Calculations on a t-HfO₂ (101) slab in vacuum (P42/nmc, 6 cation layers) (Miller indices based on a 3.6 × 3.6 × 5.2 Å unit cell, unpassivated, 2 Lu_Hf + 1 V_O per 45 Å² cell, Lu in the first subsurface cation layer) with PBEsol on r2SCAN+rVV10 geometries (remark: the same calculation in r2SCAN+rVV10 missed its lab check; the doped film is only metastable; includes the doped film's leaving its phase with the dopants in the middle) yield a segregation energy from the film's middle (negative if favorable) of -0.169 eV per Lu.